Simulation summary

We ran DFT (PBEsol) on hexagonal Hf4SiN3 (P6_3/mmc, #194) and found that its density is 12.56 g/cm³, its energy above the convex hull of competing phases is 96 meV atom⁻¹ and its DOS at E_F is 0.34 per eV per atom. When hexagonal Y2Ge (P-62m, #189) is calculated with DFT (PBEsol), the density is 5.62 g/cm³, the energy above the convex hull of competing phases is 85 meV atom⁻¹ and the DOS at E_F is 1.07 per eV per atom.